Simulation summary

Within transition-state theory on ωB97M-V//r²SCAN+rVV10, Ge2H6 adsorbed on methylated amorphous SiO₂ as a model for SiOCH, with 2.8 Si–CH₃ nm⁻² and 1.4 OH nm⁻² (1.45 nm² surface unit cell, gas-phase pressure of 10 Pa) (remark: not checked against measurements; one patch of a glass that a learned potential made; the slab may have a lower form) is found to have a log10 of the equilibrium fractional coverage of the molecular (non-dissociated) precursor state at 250 °C, ignoring its reactions of -7.8.